(11-20) trigonal PdNi3In6 surface in P3m1, trigonal, 8.8 Å thick layer
functional: DFT (PBEsol)
surface energy γ: 1.07 J m⁻²

(100) orthorhombic ScNiSi3 surface in Cmmm, orthorhombic, 3.8 Å thick layer
functional: HSE06 hybrid DFT
remark: doubtful: it includes the strain energy of another functional's geometry
surface energy γ: 1.64 J m⁻²

(101) tetragonal Fe5Si surface in P4/mmm, tetragonal, 10.6 Å thick layer
functional: HSE06 hybrid DFT
remark: doubtful: it includes the strain energy of another functional's geometry
surface energy γ: 1.89 J m⁻²

(100) tetragonal Ru3CoAl4 surface in I4/mmm, tetragonal, 10.4 Å thick layer
functional: HSE06 hybrid DFT
remark: doubtful: it includes the strain energy of another functional's geometry
surface energy γ: 2.54 J m⁻²

(010) orthorhombic SrPtCuAl5 surface in Imm2, orthorhombic, 10.9 Å thick layer
functional: r2SCAN meta-GGA
surface energy γ: 1.32 J m⁻²

Al2BAs3 in Imm2, (010) surface, 5.7 Å film
functional: DFT (PBEsol)
surface energy γ: 1.10 J m⁻²

(001) monoclinic Ni2Al5 surface in C2/c, monoclinic, 9.9 Å thick layer
functional: PET-OMat-S (machine-learned potential)
surface energy γ: 1.50 J m⁻²

(110) XA-type Mn2CoGa surface, 8.0 Å thick layer
functional: N12
remark: doubtful: it includes the strain energy of another functional's geometry
surface energy γ: 2.73 J m⁻²

(101) tetragonal NbPd2Al3 surface in P4/mmm, tetragonal, 8.5 Å thick layer
functional: MS-PBEl
remark: doubtful: it includes the strain energy of another functional's geometry
surface energy γ: 1.92 J m⁻²

(001) orthorhombic Nb2RhAu2 surface in Immm, orthorhombic, 14.3 Å thick layer
functional: r2SCAN meta-GGA
surface energy γ: 1.70 J m⁻²

(010) monoclinic ordered Hf0.5Zr0.5O2 surface in Pc, monoclinic, 5.0 Å thick layer
functional: DFT (PBEsol)
surface energy γ: 1.71 J m⁻²

(100) tetragonal TiNi4Cu3 surface in I4/mmm, tetragonal, 9.1 Å thick layer
functional: r2SCAN meta-GGA
surface energy γ: 2.19 J m⁻²